O-MoO2Cl*-bearing amorphous TiO2 surface with 4.1 OH per nm², made by O-H* + MoO2Cl2 → O-MoO2Cl* + HCl, reaction MoO2Cl* + H2 → MoHOCl(OH)*, at a gas pressure of 10 Pa, in a 1.46 nm² simulation cell by transition-state theory on r2SCAN+rVV10 (remark: not checked against measurements; one patch of a glass that a learned potential made; the precursor's own reaction is doubtful; with estimated vibrations) → log10(ν / s⁻¹) of the reaction out of the adsorbed state at 250 °C 9.0, log10 of the rate constant from the adsorbed state in s⁻¹ at 250 °C -4.9
methyl-terminated amorphous SiO2 with residual OH (2.8 Si-CH3 and 1.4 OH per nm²), a model of SiOCH, reaction O-H* + Ru(dmbd)(CO)3 → O-Ru(CO)3(dmbd·H)* (Ru(dmbd)(CO)3 = tricarbonyl(2,3-dimethylbutadiene)ruthenium) at a full inhibitor layer of (dimethylamino)trimethylsilane (bound by SiMe3(NMe2) + H* → SiC3H9* + C2H7N; 0.7 per nm²), at a gas pressure of 10 Pa, in a 1.45 nm² simulation cell by transition-state theory on r2SCAN+rVV10 (remark: not checked against measurements; an unconfirmed saddle; one patch of a glass that a learned potential made; the slab may have a lower form; with estimated vibrations) → log10(ν / s⁻¹) of the reaction out of the adsorbed state at 250 °C 11.9, log10 of the rate constant from the adsorbed state in s⁻¹ at 250 °C -5.7
clean Cu(111), reaction Hf(OiPr)4 → Hf(OiPr)3* + OiPr* (Hf(OiPr)4 = tetraisopropoxohafnium) at a full inhibitor layer of aniline (bound by aniline → C6H6N* + ½ H2; 5.4 per nm²), less one molecule per cell,, at a gas pressure of 10 Pa, in a 1.48 nm² simulation cell by transition-state theory on r2SCAN+rVV10 (remark: not checked against measurements; from a constrained structure, not a true saddle; with estimated vibrations) → log10(ν / s⁻¹) of the reaction out of the adsorbed state at 250 °C 11.9, log10 of the rate constant from the adsorbed state in s⁻¹ at 250 °C -21.5
non-crystalline RuO2 skin on Ru(0001) carrying 3.8 OH groups per nm² (native oxide of ruthenium, modelled), reaction Ru(tmm)(CO)3 → Ru(tmm)(CO)2* + CO (Ru(tmm)(CO)3 = tricarbonyl(trimethylenemethane)ruthenium) at a full inhibitor layer of butanethiol (bound by BuSH + OH* → C4H9S* + H2O; 3.8 per nm²), less one molecule per cell,, at a gas pressure of 10 Pa, in a 1.57 nm² simulation cell by transition-state theory on r2SCAN+rVV10 (remark: not checked against measurements; a spectator ligand has slipped on or left its metal; an unconfirmed saddle; one patch of a glass that a learned potential made; the reference layer relaxed to a lower form; with estimated vibrations) → log10(ν / s⁻¹) of the reaction out of the adsorbed state at 250 °C 12.4, log10 of the rate constant from the adsorbed state in s⁻¹ at 250 °C -12.1
amorphous Ta2O5 with 4.7 OH per nm², reaction Mo(C6H6)2 → Mo(C6H6)* + C6H6, 1.27 nm² cell, gas at 10 Pa by transition-state theory on r2SCAN+rVV10 (remark: this method missed its lab check on sticking probabilities; a lower path may exist; a structure isn't fully relaxed; one patch of a glass that a learned potential made; the products lie above the transition state; the slab has a lower form; with estimated vibrations) → log10(ν / s⁻¹) of the reaction out of the adsorbed state at 250 °C 11.9, log10 of the rate constant from the adsorbed state in s⁻¹ at 250 °C -5.7
bare TiN(100) slab, reaction RuO4 → RuO3* + O* at a full inhibitor layer of HCOOH (bound by HCOOH → CHO2* + ½ H2; 5.6 per nm²), at a gas pressure of 10 Pa, in a 1.78 nm² simulation cell by transition-state theory on r2SCAN+rVV10 (remark: not checked against measurements; its electronic state is in doubt; the adsorbed precursor is ionized, so this holds only at about one per cell; with estimated vibrations) → log10(ν / s⁻¹) of the reaction out of the adsorbed state at 250 °C 10.8, log10 of the rate constant from the adsorbed state in s⁻¹ at 250 °C 4.8
clean W(110), reaction Mo(CO)6 → Mo(CO)6* (between the inhibitors) at a full inhibitor layer of 2,2,6,6-tetramethyl-3,5-heptanedione (enol) (bound by Hthd → C11H19O2* + ½ H2; 1.3 per nm²), at a gas pressure of 10 Pa, in a 1.48 nm² simulation cell by transition-state theory on r2SCAN+rVV10 (remark: not checked against measurements; from a constrained structure, not a true saddle; its electronic state is in doubt; the top may be a constrained point on the way into the layer; with estimated vibrations) → log10(ν / s⁻¹) of the reaction out of the adsorbed state at 250 °C 10.4, log10 of the rate constant from the adsorbed state in s⁻¹ at 250 °C 0.9
clean Ru(0001), reaction [C5H7O2]* + Ru(chd)(CO)3 → [C5H7O2]Ru(chd)(CO)2* + CO (Ru(chd)(CO)3 = tricarbonyl(1,3-cyclohexadiene)ruthenium) at a full inhibitor layer of acetylacetone (enol) (bound by Hacac → C5H7O2* + ½ H2; 2.5 per nm²), less one molecule per cell,, at a gas pressure of 10 Pa, in a 1.57 nm² simulation cell by transition-state theory on r2SCAN+rVV10 (remark: not checked against measurements; an unconfirmed saddle; with estimated vibrations) → log10(ν / s⁻¹) of the reaction out of the adsorbed state at 250 °C 13.1, log10 of the rate constant from the adsorbed state in s⁻¹ at 250 °C -13.9
amorphous InGaZnO4 film surface with an areal OH density of 6.9/nm², reaction O-H* + Hf(NMe2)4 → O-Hf(NMe2)3* + HNMe2 (Hf(NMe2)4 = tetrakis(dimethylamido)hafnium) at a full inhibitor layer of butanethiol (bound by BuSH + OH* → C4H9S* + H2O; 5.2 per nm²), at a gas pressure of 10 Pa, in a 1.16 nm² simulation cell by transition-state theory on r2SCAN+rVV10 (remark: not checked against measurements; from a constrained structure, not a true saddle; one patch of a glass that a learned potential made; the slab has a lower form; with estimated vibrations) → log10(ν / s⁻¹) of the reaction out of the adsorbed state at 250 °C 9.6, log10 of the rate constant from the adsorbed state in s⁻¹ at 250 °C -38.2
amorphous HfO2 film surface with an areal OH density of 6.7/nm², reaction [C5H7O2]* + Hf(NEtMe)4 → NEtMe* + [C5H7O2]Hf(NEtMe)3* (Hf(NEtMe)4 = tetrakis(ethylmethylamido)hafnium) at a full inhibitor layer of acetylacetone (enol) (bound by Hacac + OH* → C5H7O2* + H2O; 3.3 per nm²), at a gas pressure of 10 Pa, in a 1.19 nm² simulation cell by transition-state theory on r2SCAN+rVV10 (remark: not checked against measurements; a higher saddle may lie on the way; an unconfirmed saddle; crowded by its periodic images; one patch of a glass that a learned potential made; with estimated vibrations) → log10(ν / s⁻¹) of the reaction out of the adsorbed state at 250 °C 9.4, log10 of the rate constant from the adsorbed state in s⁻¹ at 250 °C -13.7
model native oxide of Cu: Cu2O(100), bridging OH coverage 5.6 per nm², reaction HfCl4 → HfCl3* + Cl* (with one of the surface's OH pulled off it and onto the Hf), at a gas pressure of 10 Pa, in a 1.43 nm² simulation cell by transition-state theory on r2SCAN+rVV10 (remark: this method missed its lab check on sticking probabilities; a lower path may exist) → log10(ν / s⁻¹) of the reaction out of the adsorbed state at 250 °C 13.2, log10 of the rate constant from the adsorbed state in s⁻¹ at 250 °C 7.7
amorphous Al2O3 with 7.2 OH per nm², reaction W(CO)6 → W(CO)5* + CO at a full inhibitor layer of aniline (bound by aniline + OH* → C6H6N* + H2O; 4.5 per nm²), less one molecule per cell,, 1.11 nm² cell, gas at 10 Pa by transition-state theory on r2SCAN+rVV10 (remark: not checked against measurements; from a constrained structure, not a true saddle; one patch of a glass that a learned potential made; the slab has a lower form; with estimated vibrations) → log10(ν / s⁻¹) of the reaction out of the adsorbed state at 250 °C 12.1, log10 of the rate constant from the adsorbed state in s⁻¹ at 250 °C -14.0
amorphous Si3N4 with 4.3 NH2 and 4.3 NH per 100 Å² of surface, reaction [CH3O3S]* + Hf(NMe2)4 → NMe2* + [CH3O3S]Hf(NMe2)3 (Hf(NMe2)4 = tetrakis(dimethylamido)hafnium) at a full inhibitor layer of methanesulfonic acid (bound by MeSO3H + NH2* → CH3SO3* + NH3; 3.4 per nm²), at a gas pressure of 10 Pa, in a 1.16 nm² simulation cell by transition-state theory on r2SCAN+rVV10 (remark: not checked against measurements; a higher saddle may lie on the way; an unconfirmed saddle; its edge-sharing tetrahedra may be unusually reactive; one patch of a glass that a learned potential made; the slab has a lower form; with estimated vibrations) → log10(ν / s⁻¹) of the reaction out of the adsorbed state at 250 °C 13.1, log10 of the rate constant from the adsorbed state in s⁻¹ at 250 °C -22.5
clean Co(0001), reaction Hf(NMe2)4 → C8H23HfN4* + H* (by C-H scission; Hf(NMe2)4 = tetrakis(dimethylamido)hafnium) at a full inhibitor layer of butanethiol (bound by BuSH → C4H9S* + ½ H2; 6.1 per nm²), at a gas pressure of 10 Pa, in a 1.47 nm² simulation cell by transition-state theory on r2SCAN+rVV10 (remark: not checked against measurements; a surface atom is drawn up, over an unknown barrier; from a constrained structure, not a true saddle; with estimated vibrations) → log10(ν / s⁻¹) of the reaction out of the adsorbed state at 250 °C 9.9, log10 of the rate constant from the adsorbed state in s⁻¹ at 250 °C -37.6
clean Mo(110), reaction MoO2(acac)2 → MoO(acac)2* + O* (MoO2(acac)2 = bis(acetylacetonato)dioxomolybdenum) at a full inhibitor layer of bis(dimethylamino)dimethylsilane (bound by SiMe2(NMe2)2 → SiC6H17N2* + ½ H2; 2.0 per nm²), at a gas pressure of 10 Pa, in a 1.54 nm² simulation cell by transition-state theory on r2SCAN+rVV10 (remark: not checked against measurements; from a constrained structure, not a true saddle; the adsorbed precursor is ionized, so this holds only at about one per cell; the inhibitors move aside, over an unknown barrier; the rate leaves out the wait in a deeper state, so may be far too fast; the top may be a constrained point on the way into the layer; with estimated vibrations) → log10(ν / s⁻¹) of the reaction out of the adsorbed state at 250 °C 12.1, log10 of the rate constant from the adsorbed state in s⁻¹ at 250 °C 0.8
hydroxylated m-ZrO2(-111), bridging OH coverage 4.5 nm⁻², reaction Ru(tmm)(CO)3 → Ru(tmm)(CO)2* + CO (Ru(tmm)(CO)3 = tricarbonyl(trimethylenemethane)ruthenium) at a full inhibitor layer of trimethoxy(propyl)silane (bound by Si(nPr)(OMe)3 + H* → SiC5H13O2* + CH4O; 2.3 per nm²), at a gas pressure of 10 Pa, in a 1.33 nm² simulation cell by transition-state theory on r2SCAN+rVV10 (remark: not checked against measurements; from a constrained structure, not a true saddle; with estimated vibrations) → log10(ν / s⁻¹) of the reaction out of the adsorbed state at 250 °C 12.9, log10 of the rate constant from the adsorbed state in s⁻¹ at 250 °C -40.1